DFT results

free-standing HfO2 slab (parent phase: polar orthorhombic Pca21, orientation: (011), cation layers: 4), polar c axis, bare surfaces
functional: one-shot HSE06 on r2SCAN+rVV10 orbitals and geometries
remark: not checked against measurements; it may have no barrier to the lower form; only metastable; the k-mesh can miss a band edge
Eea relative to the bulk conduction-band edge (positively polarised face): 0.78 eV
bulk-based EA of the negatively polarized surface: 1.46 eV

free-standing Hf0.5Zr0.5O2 slab (parent phase: polar orthorhombic Pca21, orientation: (101), cation layers: 4), polarization along the c axis, alternating Hf/Zr layers, bare surfaces
functional: r2SCAN+rVV10
remark: not checked against measurements; the k-mesh can miss a band edge
Eea relative to the bulk conduction-band edge (positively polarised face): 1.42 eV
bulk-based EA of the negatively polarized surface: 2.36 eV